formula  symmetry  system  functional  remark  result
Mo solute atom at the [1-10]-axis Σ11 symmetric tilt CSL boundary on the (113) plane of fcc Cu  -  1 solute atom per 0.85 nm²  RPBE  only its sign in r2SCAN was checked against measurements  Rice-Wang change in cleavage work per impurity atom (negative when embrittling), impurity left in place on cleavage 0.93 eV
wurtzite GaN  P63mc  B on Ga's site next to interstitial N, charge +1, spin 1, about Cs symmetry, nucleus: N with 1 N at 1.27 Å, 1 B at 1.61 Å and 1 Ga at 2.12 Å, part of the defect and with the most spin  r²SCAN on HSE06 geometries  -  ¹⁴N nuclear quadrupole coupling constant 0.91 MHz; Voronoi atomic spin population ρ 0.805 electrons
hcp Hf  P63/mmc  -  rev-vdW-DF2  -  maximum phonon frequency without LO-TO splitting 155 1/cm; zero-point vibrational energy 0.019 eV atom⁻¹; vibrational entropy S_vib(298 K), per mol f.u. 44.0 J/(mol K)
O vacancy with added H near the amorphous HfO2/amorphous SiO2 interface  -  d_int = 0.3 Å (in a-HfO2, from interface #1)  TASK  one site in one model; its depth differs with its charge; the same calculation in HSE06 missed its lab check  thermodynamic transition level ε(+1/-1) relative to the valence band maximum of amorphous HfO2 3.52 eV
Si(100)-(2×1), with one H on each dimer atom  -  etch step (*Si)2(*SiH)SiF + HF(g) + H2O(g) → (*Si)2SiF2 + *SiH2 + H2O(g) (HF breaking the Si-Si dimer bond, with H2O as the proton's relay; biaxially strained by -2%), 1.14 nm² cell  r²SCAN+rVV10  not checked against measurements  co-adsorption energy of the two reactant molecules (negative if bound) -0.84 eV; net energy change from isolated reactants to isolated products -1.51 eV; energy of the adsorbed products relative to the separated reactants -1.74 eV; desorption energy E_des of the volatile product 0.23 eV
am-InGaZnO4  -  O atom (neighbours Zn at 1.91 Å (which has 4 O), Zn at 2.01 Å (5 O), In at 2.18 Å (5 O), In at 2.32 Å (6 O); 1.87 Å from the defect) at an O vacancy holding one H (charge +1; as H on metal; the missing O was bonded to 1 In, 1 Ga and 1 Zn; nearest metals In at 1.9 Å, Ga at 2.3 Å, Zn at 2.4 Å, In at 2.8 Å and In at 3.4 Å)  LAK ΔSCF on r²SCAN geometries  not checked against measurements; a learned potential made the glass; without the cell's charged background, about 0.2 eV higher per unit of positive charge  EB(O 1s) − ⟨EB(O 1s, defect-free film)⟩ 0.22 eV
AlN(0001) with three OH and one H2O per four outermost Al atoms, one on each  -  Cl atom (bonded to Hf; accepting 3 H bonds from O; one of 4 alike) of intact adsorbed HfCl4, θ = 1.00 nm⁻²  r²SCAN ΔSCF on r²SCAN+rVV10 geometries  not checked against measurements; the slab has an unscreened polarization field; the surface is metastable, as it has a lower form; at best metastable, as a reacted form is lower; a bond of the surface opens  Cl 2p3/2 core-level shift with respect to Hf-bound Cl in gaseous HfCl4 -3.62 eV; initial-state term of ΔEB(Cl 2p3/2) relative to Cl attached to Hf in HfCl4 gas -2.47 eV; final-state relaxation contribution to the Cl 2p3/2 chemical shift from chlorine bonded to hafnium in the free HfCl4 molecule -1.15 eV
the gas-phase dissociative ionization e⁻ + BrF4 → BrF3⁺ + F + 2 e⁻  -  -  PBE0-D3(BJ)//ωB97X-D3(BJ)  not checked against measurements  thermochemical onset at 0 K 13.12 eV
Mo3Si  No. 223  freestanding 0.43 nm (110) film, 5-atomic-layer slab, Si termination on both surfaces, 300 K, current ∥ [001]  PBEsol on rescaled r²SCAN geometries  not checked against measurements  ballistic electrical conductance per unit width with a rigid -0.2 eV shift of the Fermi level 4.01 G₀/nm; ballistic electrical conductance per unit width with a rigid -0.1 eV shift of the Fermi level 3.32 G₀/nm; ballistic electrical conductance per unit width with a rigid +0.1 eV shift of the Fermi level 2.32 G₀/nm; ballistic electrical conductance per unit width with a rigid +0.2 eV shift of the Fermi level 2.10 G₀/nm
first transition state in the aqueous cleavage of the Ge-O bond of Ge(GeH3)3-OH (a cluster model of germanium) by HF with H3O⁺  -  3 further explicit waters, etchant at 1 mol/L, its parts already together, associative path; at this point: Ge-F forms and H transfer  ωB97M-V/SMD//B3LYP-D4  -  Ge-O WBO (bond to leaving group) 0.42; IAO charge on the central Ge atom 0.39 e; partial charge on the leaving oxygen from intrinsic atomic orbital analysis -0.69 e; Wiberg bond index of the forming Ge–F bond 0.17
baddeleyite-type HfO2  -  tin–vacancy defect pair (Sn_Hf–Vac_O), O sublattice position coordinated by 3 Hf atoms, mean separation 2.08 Å, total spin magnetization 0 μB (charge state +2), 1 μB (charge state +1), metastable state of the +2 defect  hybrid DFT (HSE06)  one charge is never the lowest (negative U); such values missed their lab check  Franck–Condon relaxation energy in charge state +2 after a vertical transition from charge state +1 1.47 eV; Huang–Rhys factor on the q = +2 potential energy surface, starting from the q = +1 structure 47; ħω_eff, charge state q = +2, along the +2/+1 configuration coordinate 27 meV; Franck–Condon relaxation energy in charge state +1 after a vertical transition from charge state +2 1.45 eV; Huang–Rhys factor on the q = +1 potential energy surface, starting from the q = +2 structure 47; ħω_eff, charge state q = +1, along the +2/+1 configuration coordinate 27 meV
gaseous ZrClI  -  name: chloroiodozirconium  ωB97M-V//ωB97X-D3(BJ)  the singlet is spin-contaminated, so the true gap is probably about twice this  singlet–triplet electronic energy gap (ES − ET) 0.09 eV
amorphous InGaZnO_x (In/Ga/Zn molar ratio 10/1/1)  -  O atom (bonded to 2 Ga and 1 Zn; 3.12 Å from the defect) at an O vacancy (charge +2; the missing O was bonded to 2 In, 1 Ga and 1 Zn; nearest metals Zn at 1.9 Å, In at 2.3 Å, In at 2.5 Å, Ga at 2.5 Å and Ga at 3.6 Å)  DFT (r2SCAN)  such values missed their lab check; a learned potential made the glass  ¹⁷O quadrupole coupling C_Q (eQV_zz/h) 4.53 MHz; EFG asymmetry parameter η 0.15
IrAl3  No. 194  aluminum atoms randomly occupying iridium lattice sites, 6.2 defects per 100 lattice sites, i.e. 25% of the Ir sublattice  DFT-PBEsol  the perfect host distorts too; the lattice partly rebuilt itself on relaxing; a cell changed shape, which a film might not allow  typical Ir–Ir NN distance 4.17 Å; typical interatomic distance from iridium to the closest aluminum atom 2.50 Å; typical Al–Al NN distance 2.66 Å
Mg-Ti co-doped wurtzite AlN with 8.33% Mg and 8.33% Ti on the cation sites  -  (0001) film, 0% epitaxial strain, one Al40Mg4Ti4N48 SQS supercell  DFT-PBEsol  the same calculation in r2SCAN+rVV10 missed its lab check  εxx^∞ (x ⊥ c) 4.99; high-frequency dielectric constant parallel to the c axis 5.38
interstitial S at the asymmetric 70° grain boundary (10 -6 -4 1)/(8 -6 -2 -9) in hcp Ru  -  site ranked 69 of 76 from the most stable by a learned potential, 0.99 solute atoms per nm²  DFT (r2SCAN)  not checked against measurements  segregation energy, E_seg = E(segregated) − E(most stable site in bulk Ru) 0.04 eV
a-Al2O3 (7.2 OH/nm²)  -  surface O atom (bonded to 3 Al; accepting an H bond from O; 2.9 Å below the adsorbate-free surface's top heavy atom) beside reacted SiHCl3 (split into Cl2H2OSi (with OH from the slab, with no bond to the surface) and Cl (on Al)), θ = 0.90 nm⁻²  r²SCAN ΔSCF on r²SCAN+rVV10 geometries  its lab check passed, but had no case like this; one small patch, and a learned potential made the glass; the surface is metastable, as it has a lower form; other products may be lower  O 1s core-electron binding energy (CEBE) from the adsorbate-free substrate's vacuum level on a scale anchored to one measured line 535.77 eV; oxygen 1s core-electron binding energy shift (ΔCEBE) from the same level in the substrate -0.26 eV; initial-state component of the O 1s binding energy shift with respect to the substrate line -0.32 eV; final-state (screening) contribution to the O 1s binding energy shift from the substrate line 0.06 eV
amorphous Ga-Zn-O with Ga:Zn = 1:2  -  Zn atom (bonded to 5 O; to 4 O without the defect; 3.72 Å from the defect) at interstitial H (charge -1; as H on metal; nearest metals Zn at 1.6 Å, Zn at 1.6 Å, Zn at 2.6 Å, Zn at 2.8 Å and Zn at 3.5 Å)  HSE06 on r²SCAN geometries  such values missed their lab check; a learned potential made the glass; usually not the lowest form at this charge; includes a lasting rearrangement of the glass  electric quadrupole interaction constant C_Q(⁶⁷Zn) 40.8 MHz
Al(Me-amd)I2 on Al3Sc(111) terminated by both Al and Sc  -  Me-amd: N,N'-dimethylacetamidinate  r²SCAN+rVV10//rev-vdW-DF2  the same calculation in rev-vdW-DF2 missed its lab check on binding energies; an adsorbate has partly split; some starts fell apart, so it may be short-lived  ΔG_ads (harmonic approximation, 200 °C, 10 Pa) -0.52 eV; ΔG_ads (harmonic approximation, 300 °C, 10 Pa) -0.21 eV; ΔG_ads (harmonic approximation, 400 °C, 10 Pa) 0.10 eV
gas-phase dissociative electron attachment e⁻ + SnH3(OMe) → SnH3 + OCH3⁻  -  -  CCSD(T)//ωB97X-D3(BJ)  not checked against measurements  thermochemical onset at 0 K 1.82 eV
gas-phase reaction In(NMe2)2(OH) → In(NMe2)(OH) + NMe2  -  -  ωB97M-V//PBE0-D3(BJ)  not checked against measurements  enthalpy of bond dissociation at 298 K 227.6 kJ/mol; ΔG (298 K, 1 bar) 174 kJ/mol; ΔG (500 K, 1 bar) 135 kJ/mol; ΔG (700 K, 1 bar) 97 kJ/mol
3C-SiC  -  strontium dopant on a carbon site, in the q = +4 charge state  DFT-PBEsol  from a small supercell, whose images affect the defect strongly; rough, as an atom is too loosely held to be harmonic  Sr self-force constant (same in all directions) 6.3 eV/Å²
F on O's site in amorphous In-Ga-Zn oxide (In:Ga:Zn = 3:1:1)  -  at an O site originally bonded to In at 2.12 Å, In at 2.24 Å, In at 2.34 Å, In at 2.37 Å, Fermi level at the conduction band minimum, against ½F2 and ½O2  DD-PBE0  a learned potential made the glass; not checked against measurements; one site in one model; the ion has left its site, so it's more like an interstitial near a neutral vacancy  energy required to form the defect in charge state -1 0.43 eV
WCl6 + SiH(CH3)3 → WHCl5 + SiCl(CH3)3 (gas-phase ligand exchange)  -  -  PBE0-D3(BJ)//ωB97X-D3(BJ)  not checked against measurements  ΔrH(298 K) -30.8 kJ/mol
gas-phase dissociative electron attachment e⁻ + BMeCl2 → BCl2⁻ + CH3  -  -  CCSD(T)//ωB97X-D3(BJ)  not checked against measurements  thermochemical onset at 0 K 3.06 eV
c-In2O3  -  gallium–oxygen defect pair (Ga_In–O_i), charge +2, on the In site with 6 O at 2.13 to 2.23 Å, atom: In with 6 O at 2.10 to 2.59 Å, 3.5 Å from the defect  DFT (r2SCAN)  -  ground-state q_Bader(In) 1.93 e; Δq_Bader(In) relative to the pristine bulk -0.01 e
alpha-quartz SiO2  -  carbon dopant on a silicon site, charge 0, atom: Si with 4 O at 1.62 to 1.64 Å, 2.9 Å from the defect  DFT (r2SCAN)  -  ground-state q_Bader(Si) 3.23 e; Δq_Bader(Si) relative to the pristine bulk 0.00 e
initially bare cubic TaN(100), after replacing 1.3 N per nm² by O  -  reaction N(surface) + 1/2 O2(g) → O(surface) + 1/2 N2(g), 0.77 nm² cell  rev-vdW-DF2//r²SCAN+rVV10  not checked against measurements; a rebuilt layer, which a real surface needn't reach; r2SCAN+rVV10's magnetism here may be an artefact; the starting surface has a lower form  average reaction energy from zero to this coverage -2.44 eV
In-La co-doped wurtzite AlN with 12.5% In and 12.5% La on the cation sites  -  no applied stress, one SQS realization with cell contents Al36In6La6N48  DFT (LDA)  -  stiffened longitudinal acoustic velocity along c 8.14 km s⁻¹
single gas-phase pair of neutral S and Pt atoms  -  pair potential normalized to the Coulomb repulsion of the bare nuclei, lowest electronic state obtained  scalar-relativistic r²SCAN  not checked against measurements  Coulomb screening factor for atoms 0.3 Å apart 0.122; Coulomb screening factor for atoms 0.35 Å apart 0.0956; Coulomb screening factor for atoms 0.4 Å apart 0.0758; Coulomb screening factor for atoms 0.45 Å apart 0.0603; Coulomb screening factor for atoms 0.5 Å apart 0.0483; Coulomb screening factor for atoms 0.6 Å apart 0.0321
the aqueous cleavage of the Ga-P bond of Ga(OH)2(H2O)-PH2 (a cluster model of GaP) by OH⁻  -  1 further explicit water, etchant at 1 mol/L, hydrolysis  LC-ωPBE-D3(BJ)/SMD//B3LYP-D4  this method missed its lab check; the change with temperature is unreliable; the metal has fewer neighbors than in many solids, so may react far more easily than its film; the metal may hold too few waters; with so few waters the separated reactants lie too high, so the etchant seems too reactive; ωB97M-V's barriers on metals are below measured ones  per-bond log10 TST rate (rate in s⁻¹) for 1 M etchant at T = 80 °C -3.1
TiSi(111) slab  No. 62  outer planes as cut: Si/Si/Ti/Si at depths of 0.0/0.3/1.0/1.1 Å, axes: 6.5 × 3.6 × 5.0 Å  RPBE//rev-vdW-DF2  not checked against measurements  electron work function 4.55 eV